Calculated properties

Li3H2F (Cmcm) by r2SCAN → electronic permittivity 2.66, lowest optical vibration at Γ 91 cm⁻¹, highest vibration at Γ, with the longitudinal shift 1181 cm⁻¹, mean frequency of the polar vibrations 326 cm⁻¹